Calculated properties

Task: estimate the PBEsol result for PtNi7Ge7Si (Cm, no. 8).
Answer: density of states within about 0.4 eV of the Fermi level 0.304 states/eV per atom